Compound, Case, Theory, Remark, Result
clean InP(110) surface after uptake of 1.4 H atoms/nm², "reaction 1/2 H2(g) → H(surface), surface unit cell of 1.47 nm²", r2SCAN+rVV10, this method missed its lab check on metals, mean energy of reaction for building up this coverage from zero -0.15 eV
S/Ni(100) with 4.2 S atoms nm⁻² adsorbed on the originally clean surface, "reaction S(g) → S(surface), surface unit cell of 0.96 nm²", r2SCAN+rVV10, this method missed its lab check, mean energy of reaction for building up this coverage from zero -6.19 eV
rearranged F-bearing amorphous Al2O3 surface in which 1.8 O atoms per nm² have each been replaced by 2 F, "reaction O(surface) + F2(g) → 2 F(surface) + 1/2 O2(g), surface unit cell of 1.11 nm²", r2SCAN+rVV10, "not checked against measurements; a rebuilt layer, which a real surface needn't reach; one patch of a glass that a learned potential made", mean energy of reaction for building up this coverage from zero -4.78 eV
O/Pt(111) with 1.2 O atoms nm⁻² adsorbed on the originally clean surface, "reaction 1/2 O2(g) → O(surface), surface unit cell of 0.80 nm²", rev-vdW-DF2//r2SCAN+rVV10, r2SCAN+rVV10 missed its lab check; r2SCAN+rVV10's magnetism here may be an artefact, mean energy of reaction for building up this coverage from zero -1.30 eV
a-HfO2 (6.7 OH/nm²) with 3.3 HF/nm² adsorbed, "reaction HF(g) → HF(surface, split or whole), surface unit cell of 1.20 nm²", r2SCAN+rVV10, "not checked against measurements; a rebuilt layer, which a real surface needn't reach; one patch of a glass that a learned potential made", mean energy of reaction for building up this coverage from zero -1.55 eV; average reaction energy from 1.7 per nm² to this coverage -1.43 eV
O/W(110) with 1.2 O atoms nm⁻² adsorbed on the originally clean surface, "reaction O(g) → O(surface), surface unit cell of 0.85 nm²", rev-vdW-DF2//r2SCAN+rVV10, r2SCAN+rVV10 missed its lab check, mean energy of reaction for building up this coverage from zero -7.39 eV
Cl-substituted monolayer MoS2 with 1.4 S atoms per nm² replaced, "reaction S(surface) + 1/2 Cl2(g) → Cl(surface) + 1/2 S2(g), surface unit cell of 1.40 nm²", HSE06//r2SCAN+rVV10, not checked against measurements, mean energy of reaction for building up this coverage from zero 1.69 eV
S/Ir(111) with 5.2 S atoms nm⁻² adsorbed on the originally clean surface, "reaction H2S(g) → S(surface) + H2(g), surface unit cell of 0.76 nm²", r2SCAN+rVV10, this method missed its lab check, mean energy of reaction for building up this coverage from zero -2.42 eV
"4H-SiC(0001), with one H on each top Si atom, after replacing 1.0 H per nm² by F", "reaction H(surface) + HF(g) → F(surface) + H2(g), surface unit cell of 0.98 nm²", HSE06//r2SCAN+rVV10, r2SCAN+rVV10 missed its lab check on metals; on the hexagonally stacked one of this polytype's two terraces, mean energy of reaction for building up this coverage from zero -1.17 eV
H-terminated Si(111) (one H per top Si atom) with 2.6 H per nm² replaced by I, "reaction H(surface) + HI(g) → I(surface) + H2(g), surface unit cell of 1.15 nm²", r2SCAN+rVV10, this method missed its lab check on metals, mean energy of reaction for building up this coverage from zero -1.00 eV; average reaction energy from 0.9 per nm² to this coverage -1.00 eV
clean NiAl(110) surface after uptake of 26.0 H atoms/nm², "reaction H(g) → H(surface), surface unit cell of 0.92 nm²", rev-vdW-DF2//r2SCAN+rVV10, "r2SCAN+rVV10 missed its lab check; a rebuilt layer, which a real surface needn't reach", mean energy of reaction for building up this coverage from zero -2.39 eV
HF-modified wurtzite ZnO(10-10) (1.5 molecules/nm² adsorbed on the clean surface), "reaction HF(g) → HF(surface, split or whole), surface unit cell of 1.34 nm²", RPBE//r2SCAN+rVV10, not checked against measurements, mean energy of reaction for building up this coverage from zero -1.30 eV; average reaction energy from 0.7 per nm² to this coverage -1.52 eV
"F-substituted α-MoO3(010) (initially bare, 10.8 O replaced per nm², 2 F per replaced O)", "reaction O(surface) + 2 HF(g) → 2 F(surface) + H2O(g), surface unit cell of 1.29 nm²", r2SCAN+rVV10, "not checked against measurements; a rebuilt layer, which a real surface needn't reach; the slab may be too thin", mean energy of reaction for building up this coverage from zero -0.50 eV; average reaction energy from 7.0 per nm² to this coverage -0.55 eV
Cl/Cu(111) with 9.1 Cl atoms nm⁻² adsorbed on the originally clean surface, "reaction Cl(g) → Cl(surface), surface unit cell of 0.66 nm²", RPBE//r2SCAN+rVV10, r2SCAN+rVV10 missed its lab check, mean energy of reaction for building up this coverage from zero -2.34 eV
F/Al(100) with 3.1 F atoms nm⁻² adsorbed on the originally clean surface, "reaction HF(g) → F(surface) + 1/2 H2(g), surface unit cell of 1.27 nm²", r2SCAN+rVV10, "this method missed its lab check; a rebuilt layer, which a real surface needn't reach", mean energy of reaction for building up this coverage from zero -1.83 eV
"Cl-substituted anatase TiO2(101), with 1.7 O/nm² of the initially bare surface replaced by 2 Cl per O", "reaction O(surface) + Cl2(g) → 2 Cl(surface) + 1/2 O2(g), surface unit cell of 1.16 nm²", r2SCAN+rVV10, not checked against measurements, mean energy of reaction for building up this coverage from zero -0.47 eV
"β-Si3N4(0001) with 6.0 NH2 and 6.0 NH per nm², after replacing 4.0 NH2 per nm² by F", "reaction NH2(surface) + 1/2 F2(g) → F(surface) + 1/2 N2(g) + H2(g), 1.50 nm² cell", rev-vdW-DF2//r2SCAN+rVV10, not checked against measurements, mean energy of reaction for building up this coverage from zero -2.83 eV
"HBr-treated amorphous InGaZnO4 (bare before treatment, 0.9 HBr/nm² adsorbed)", "reaction HBr(g) → HBr(surface, split or whole), surface unit cell of 1.16 nm²", RPBE//r2SCAN+rVV10, not checked against measurements; one patch of a glass that a learned potential made, mean energy of reaction for building up this coverage from zero -2.00 eV
"initially bare bixbyite In2O3(111), after replacing 1.7 O per nm² by 2 Cl each", "reaction O(surface) + 2 HCl(g) → 2 Cl(surface) + H2O(g), 1.78 nm² cell", RPA@PBEsol//r2SCAN+rVV10, not checked against measurements, mean energy of reaction for building up this coverage from zero -2.77 eV
previously adsorbate-free (100) face of MgO loaded with 11.4 HF per square nanometer, "reaction HF(g) → HF(surface, split or whole), surface unit cell of 1.41 nm²", r2SCAN+rVV10, "not checked against measurements; a rebuilt layer, which a real surface needn't reach", mean energy of reaction for building up this coverage from zero -1.74 eV; average reaction energy from 8.5 per nm² to this coverage -1.33 eV
"rearranged hexagonal La2O3(0001) surface, hydroxylated with OH groups, with 5.0 F/nm² substituted one-for-one for OH", "reaction OH(surface) + 1/2 F2(g) → F(surface) + 1/2 O2(g) + 1/2 H2(g), surface unit cell of 1.20 nm²", r2SCAN+rVV10, not checked against measurements, mean energy of reaction for building up this coverage from zero -1.19 eV
previously adsorbate-free (10-10) face of GaN loaded with 6.1 HCl per square nanometer, "reaction HCl(g) → HCl(surface, split or whole), surface unit cell of 0.99 nm²", RPBE//r2SCAN+rVV10, not checked against measurements, mean energy of reaction for building up this coverage from zero -2.26 eV; average reaction energy from 4.1 per nm² to this coverage -1.69 eV
"initially clean NiSi(010) (Pnma setting, b the shortest axis) after adsorption of 7.1 F/nm²", "reaction HF(g) → F(surface) + 1/2 H2(g), surface unit cell of 1.13 nm²", rev-vdW-DF2//r2SCAN+rVV10, "not checked against measurements; a rebuilt layer, which a real surface needn't reach; the starting surface has a lower form", mean energy of reaction for building up this coverage from zero -1.46 eV
"fluorinated β-Ga2O3(010) (rearranged, terminal + bridging F) with 2.9 HF/nm² adsorbed", "reaction HF(g) → HF(surface, split or whole), surface unit cell of 1.37 nm²", rev-vdW-DF2//r2SCAN+rVV10, "not checked against measurements; a rebuilt layer, which a real surface needn't reach", mean energy of reaction for building up this coverage from zero -0.96 eV; average reaction energy from 1.5 per nm² to this coverage -1.06 eV